{"compound": "amorphous In2O3", "system": "O atom (bonded to 4 In; 2.69 Å from the defect) at an O vacancy (charge +2; the missing O was bonded to 4 In; nearest metals In at 2.2 Å, In at 2.4 Å, In at 2.4 Å, In at 2.7 Å and In at 4.0 Å)", "method": "LAK on r2SCAN geometries", "remark": "such values missed their lab check; a learned potential made the glass", "¹⁷O C_Q [MHz]": 3.36}
{"compound": "In-Ga-Zn oxide (amorphous, 1:2:1 metal atomic ratio)", "system": "O atom (neighbours Ga at 1.79 Å (which has 4 O), In at 2.08 Å (5 O), In at 2.31 Å (6 O); 2.77 Å from the defect) at an O vacancy holding one H (charge -1; as H on metal; the missing O was bonded to 1 In and 2 Ga; nearest metals Ga at 1.9 Å, In at 2.5 Å, Ga at 2.7 Å, In at 3.0 Å and In at 3.6 Å)", "method": "HSE06 on r2SCAN geometries", "remark": "such values missed their lab check; a learned potential made the glass; metals trap two of the electrons, and in HSE06 such forms are almost never as stable as charge +1; includes a lasting rearrangement of the glass; the sign means little, as η is near 1", "¹⁷O C_Q [MHz]": 5.04, "EFG asymmetry parameter η": 0.97}